Compound	Case	Theory	Remark	Energy of reactive adsorption from the gas phase, negative for exothermic adsorption [eV]
Ti(NMe2)4 adsorbed on Ge(100)-(2×1), with one OH and one H on each dimer, and every OH on the same side of the row	coverage 0.78 per nm², reacted: split into TiC6H19N3O (with OH from the surface, unbound) and C2H6N (on Ge), 1 Ti-N bond opened	rev-vdW-DF2//r2SCAN+rVV10	not checked against measurements; other products may be lower	-1.24
SiH2(NEt2)2 adsorbed on bare β-Si3N4(0001)	coverage 0.67 per nm², reacted: split into SiC8H21N2 (on N and Si) and H (on Si), 1 Si-H bond opened	RPBE-D3//r2SCAN+rVV10	not checked against measurements; the surface is metastable, as it has a lower form; other products may be lower	-4.68
Cl2 adsorbed on bare wurtzite ZnO(10-10)	coverage 0.75 per nm², reacted: split into 2 × Cl (on Zn), 1 Cl-Cl bond opened	rev-vdW-DF2//r2SCAN+rVV10	not checked against measurements; other products may be lower	-1.31
F₂ on Si(111) terminated by one Cl atom per surface Si atom	coverage 0.87 per nm², reacted: split into 2 × F (on Si), 1 F-F bond opened	RPBE-D3//r2SCAN+rVV10	not checked against measurements; other products may be lower	-5.39
CF₃ on hydroxylated anatase TiO₂(001) with 4.7 terminal OH per nm²	coverage 0.78 per nm², reacted: split into COF2 (with O from the surface, unbound) and F (on Ti), 1 C-F bond opened	rev-vdW-DF2//r2SCAN+rVV10	not checked against measurements; electrons probably enter the slab's conduction band, so it's sensitive to the cell and method; the real surface's reconstruction is left out; other products may be lower	-2.37
WF₆ on GaN(10-10) where each outermost Ga holds one OH and each outermost N holds one H	coverage 1.01 per nm², reacted: WOF6 (with O from the surface, on Ga)	rev-vdW-DF2//r2SCAN+rVV10	not checked against measurements; other products may be lower	-1.09
Zr(NMe2)4 adsorbed on hydroxylated monoclinic HfO2(001), with 7.6 bridging OH per nm²	coverage 0.95 per nm², reacted: ZrC8H26N4 (with H2 from the surface, on O)	RPBE-D3//r2SCAN+rVV10	not checked against measurements; other products may be lower	-2.80
InMe3 adsorbed on bare amorphous Al2O3	coverage 0.90 per nm², reacted: split into InC2H6 (on O) and CH3 (on Al), 1 In-C bond opened	r2SCAN+rVV10	not checked against measurements; one small patch, and a learned potential made the glass; other products may be lower	-2.36
Si₂Cl₆ adsorbed on bare hexagonal La₂O₃(0001)	coverage 0.83 per nm², reacted: split into Si2Cl4 (on La and O) and 2 × Cl (on La), 2 Si-Cl bonds opened	RPBE-D3//r2SCAN+rVV10	not checked against measurements; other products may be lower	-3.83